Simulation summary

According to HSE06, a tungsten–vacancy defect pair (W_Hf–Va_Hf) in m-HfO₂ (spin magnetic moments of 0 and 1 μB in charge states -2 and -3, respectively) (remark: such barriers missed their lab check, and real ones can be far lower) has a height of the crossing point above the initial-state minimum in the configuration coordinate diagram, electron capture at q = -2 of 0.21 eV and a Marcus barrier for electron capture in charge state -2 of 0.16 eV.

At the RPBE//rev-vdW-DF2 level, the reaction Mo((CH3)3CN)2Cl2* → Mo(CH3C(CH2)(CH3)N)((CH3)3CN)Cl2* + H* on Mo(110) precovered with 9.1 CO per nm² (slab cell with a surface area of 1.75 nm²) (remark: the surface itself rearranges; the layer rearranges into a higher form than its reference, and a lower one may exist) shows a transition-state destabilisation relative to the clean surface, both energies referenced to the gas (positive = less stable) of 5.28 eV.

According to r²SCAN+rVV10, a (111) superlattice of perovskite CaTiO3 and CaHfO3 (3 and 1 cation planes in turn, stress-free, space group P21/c) (remark: not checked against measurements) has an O weight at the valence band maximum (VBM) of 0.95, a fractional contribution of titanium to the conduction band edge of 0.88, a fractional contribution of oxygen to the conduction band edge of 0.06 and a fractional contribution of hafnium to the conduction band edge of 0.05.

According to r²SCAN on HSE06 geometries, an arsenic–phosphorus defect pair (As_N–P_N) in GaN (charge +1, spin 1/2, about C1 symmetry, nucleus: Ga with 3 N at 1.92 to 1.93 Å and 1 As at 2.29 Å, 2.29 Å from the atom with the most spin, the lower in isotropic coupling's size of 2 such) (remark: the isotropic part lacks core polarization; in a test radical the isotropic part was over 25% off the all-electron value) has a gallium-69 contact hyperfine constant of -28.8 MHz and an anisotropic part (A∥ − a_iso)/2 of the ⁶⁹Ga hyperfine interaction of -1.57 MHz.

At the RPBE level, an ordered alloy with La substituting for 1 of 16 Cu atoms in Cu [Fm-3m] (neutral Cu₁₅La cell with Im-3m symmetry, [110] tension, lateral contraction and shears free to relax) (remark: so low a stress is rough, and there may be a later peak) shows a true stress σ at a tensile strain of 1% of 0.50 GPa, a true stress σ at a tensile strain of 2.5% of 1.05 GPa, a true stress σ at a tensile strain of 3.8% of 1.28 GPa and a true stress σ at a tensile strain of 4.4% of 1.41 GPa.

According to r2SCAN, an O atom (bonded to 4 In; to 3 In without the defect; 3.41 Å from the defect) at an O vacancy with one H 4.2 Å away (charge -1; as H on metal; the missing O was bonded to 2 In and 2 Ga; the metals nearest to the vacant site are In at 1.6 Å, Zn at 1.8 Å, Ga at 1.9 Å, Ga at 3.1 Å and Ga at 3.6 Å) in amorphous indium gallium zinc oxide with an atomic ratio of In:Ga:Zn = 2:3:1 (remark: such values missed their lab check; a learned potential made the glass; it may ionize in a larger cell; metals trap two of the electrons, and in HSE06 such forms are almost never as stable as charge +1) has an oxygen-17 quadrupolar coupling C_Q of 2.76 MHz and an EFG asymmetry parameter η of 0.78.

According to all-electron r²SCAN ΔSCF on r²SCAN+rVV10 geometries, an S atom (bonded to 2 O) of gaseous sulfur dioxide (SO2) (molecule in isolation) has a S 2p3/2 core-level shift with respect to S bound to 2 H atoms in gaseous H₂S of 4.31 eV.

At the DD-PBE0 level, hydrogen interstitial (H_i) in amorphous Ga-Zn oxide with Ga:Zn = 1:2 (EF = E_CBM, μ = ½E(H₂)) (remark: a learned potential made the glass; the activation energy is too high, to judge by measurements) shows a sample-to-sample σ of the lowest-site formation energy plus long-range migration barrier, q = +1 of 0.09 eV.

According to r²SCAN+rVV10 on rev-vdW-DF2 geometries, an ordered monolayer of the carboxylic acid C12H24O3 (R-COOH → RCOO* + ½ H2, R = 11-hydroxyundecyl) on bare (0001)-oriented cobalt surface (molecular coverage 4.76 nm⁻², 1 per periodic cell) (remark: this kind of calculation missed its lab check; such changes were mostly too negative) has a ΔWF upon coating of -2.25 eV.

At the HSE06//r²SCAN+rVV10 level, diamond(100)-(2×1), with one H on each dimer atom, after replacing 15.8 H per nm² by F (1.01 nm² slab cell) (remark: r2SCAN+rVV10 missed its lab check on level shifts) shows a modification-induced vacuum level shift, measured against the potential deep inside the slab of 4.40 eV.

At the r²SCAN+rVV10 level, an unsupported 6-cation-layer slab model of the rutile (P42/mnm) TiO₂ (100) surface ((2×2) cell, 5 HF(ads)/54 Å² on each side) (remark: the same calculation in HSE06 missed its lab check; some molecules are loosely bound and turn easily; sensitive to the arrangement of H; the k-mesh can miss a band edge) shows an IP (bulk VBM, average of both sides) of 7.17 eV.

At the r²SCAN with HSE06 band edges level, Ce on Nb's site in B-Nb2O5 [C2/c] (remark: a further charge may be stable; not checked against measurements) shows a most positive stable charge state of 3 e and a lowest charge state that is stable of -2 e.

According to binary-encounter-Bethe (BEB) theory on Hartree-Fock orbitals with an ωB97M-V threshold, gaseous LaCl2(NEt2) (name: dichloro(diethylamido)lanthanum) (remark: not checked against measurements) has an electron-impact ionisation rate coefficient for Maxwellian electrons at kT = 2 eV of 6.8e-16 m³/s, an electron-impact ionisation rate coefficient for Maxwellian electrons at kT = 3 eV of 5.2e-15 m³/s, an electron-impact ionisation rate coefficient for Maxwellian electrons at kT = 5 eV of 3.3e-14 m³/s and an electron-impact ionisation rate coefficient for Maxwellian electrons at kT = 10 eV of 1.7e-13 m³/s.

According to r²SCAN+rVV10, the etch step CH3F(g) → CH3 (on 1 O) + F (on 2 Ga), with the surface's Ga-O parted (CH3F breaking its C-F bond) on bare β-Ga2O3(010) (1.37 nm² cell) (remark: the surface is metastable, as it has a lower form) has a highest occupied level of the slab relative to the vacuum level before reaction of -6.44 eV, a pre-reaction lowest unoccupied energy level of the slab with respect to vacuum of -4.57 eV and a difference in outward supercell dipole between the transition state and the starting surface (TS minus surface) of 0.68 e Å.

According to r²SCAN ΔSCF on r²SCAN+rVV10 geometries, a C atom (in C8H25N4Zr; bonded to 3 H and N; one of 8 alike) of reacted Zr(NMe2)4 (turned into C8H25N4Zr (with H from the slab, on O)) on (OH + H)/Si₀.₅Ge₀.₅(100) (Si–OH and Ge–H on each dimer, alternate sides of the row) (adsorbate coverage of 0.82 per nm²) (remark: its lab check passed, but had no case like this; one random arrangement of the alloy; other products may be lower) has a C 1s binding energy (referenced to the vacuum level of the adsorbate-free surface, calibrated to one measured line) of 290.33 eV.

At the rev-vdW-DF2 level, the reaction Al(N(CH3)2)Cl* → Al(N(CH3)2)* + Cl* on Al/Ru-terminated RuAl(110) shows an Al-Cl separation at the saddle point for the dissociating bond of 2.54 Å, an imaginary frequency of the transition state (magnitude, rigid slab) of 50 cm-1, a total net Bader charge of the adsorbed species in the TS geometry of 0.23 e and an E_ZPE(TS) − E_ZPE(IS) of -0.01 eV.

At the LAK on r²SCAN geometries level, a Ga atom (bonded to 5 O; 3.59 Å from the defect) at an O vacancy (charge 0; the missing O was bonded to 2 In and 2 Ga; nearest metals Ga at 1.3 Å, In at 1.9 Å, In at 2.2 Å, Ga at 2.6 Å and Ga at 3.6 Å) in a-In-Ga-O (cation ratio In:Ga = 1:1) (remark: such values missed their lab check; a learned potential made the glass) shows a ⁷¹Ga NMR quadrupolar coupling parameter C_Q of -20.5 MHz.

At the r²SCAN with a full core hole level, an O atom (neighbours Zn at 1.90 Å (which has 4 O), Zn at 1.90 Å (4 O), Zn at 2.00 Å (4 O), Zn at 2.05 Å (4 O)) in amorphous In-Ga-Zn oxide (In:Ga:Zn = 5:1:6) (defect-free, quenched sample 6, 1 eV broadening, energy scale calibrated to ZnO's measured peak) (remark: such values missed their lab check; a learned potential made the glass) shows an O K-edge absorption threshold (taken at a cross-section of 0.25 Mb) of 532.19 eV, a center of gravity of the O K-edge absorption from 528 to 548 eV of 538.75 eV, an energy position of peak 1 of 4 in the O K-edge X-ray absorption near-edge structure of 534.2 eV, an absorption peak position E_peak at the O K edge (peak 2 of 4) of 537.1 eV, an energy of the 3rd of 4 peaks in the O K-edge XAS spectrum of 543.5 eV and an energy of the 4th of 4 peaks in the oxygen K-edge X-ray absorption spectrum of 545.5 eV.

At the RPBE on r²SCAN geometries level, vacancy-assisted zinc migration in ZrB₂ [P6/mmm] (Zr sublattice, paired with V_Zr, rich limits at the elemental references or the onset of spontaneous vacancy formation, other compounds not considered) (remark: the same calculation in r2SCAN missed its lab check; may not be converged with the cell's size; diffusion in real samples may be far faster) shows an activation energy of diffusion with equilibrium vacancies, Zr-rich of 9.50 eV and an activation energy of diffusion with equilibrium vacancies, B-rich of 6.51 eV.

According to HSE06+D3(BJ)//r²SCAN+rVV10, Sb on 1L 1T-PtS₂ (one adsorbed atom) (remark: not checked against measurements; functionals disagree on its spin) has an Ead, free-atom reference (negative for exothermic adsorption) of -0.752 eV.

At the RPBE//rev-vdW-DF2 level, an adlayer of chd on Rh(100) (1.82 nm² cell, chd: 1,3-cyclohexadiene) (remark: not checked against measurements; at best metastable in rev-vdW-DF2) shows an average E_ads at 1.1 adsorbates/nm², negative for exothermic adsorption of -1.00 eV.

According to PBEsol ΔSCF on r²SCAN+rVV10 geometries, a Mg atom (bonded to 2 C, and to 3 O of the surface) of intact adsorbed Mg(EtCp)2 on hydroxylated α-Al₂O₃(0001) surface with 15.3 bridging OH groups per nm² (adsorbate coverage of 0.73 per nm²) (remark: not checked against measurements; partly dissociated, with a bond stretched by over 18%) has a core-level Mg 2p3/2 binding-energy shift (relative to Mg bonded to 10 C in gaseous Mg(EtCp)2) of -2.58 eV.

According to r²SCAN on HSE06 geometries, an yttrium–hydrogen defect pair (Y_Zr–Hᵢ) in ordered Hf₀.₅Zr₀.₅O₂ [Pc] (polar orthorhombic phase, Hf and Zr in alternate (001) planes, charge +1, spin 1/2, about C1 symmetry, nucleus: Hf with 7 O at 2.09 to 2.26 Å, 2.1 Å from the atom with the most spin) (remark: a lower, rearranged state exists) has a Voronoi spin population of the atom of -0.010 electrons.

According to r²SCAN ΔSCF, Cd on Ga's site next to N on P's site in zinc-blende GaP [F-43m] (charge -1, atom: Cd with 1 N at 2.31 Å and 3 P at 2.53 Å, part of the defect) (remark: such values missed their lab check, which had only other elements; one k-point can split like atoms by about 0.3 eV) has a Cd 3d BE shift referenced to the cadmium-on-gallium defect with charge -1 of 0.17 eV, an initial-state component of the Cd 3d XPS chemical shift, referenced to cadmium substituting for gallium in the -1 charge state of -0.01 eV and a final-state relaxation contribution to the Cd 3d BE shift (reference: Cd on the Ga sublattice at charge -1) of 0.18 eV.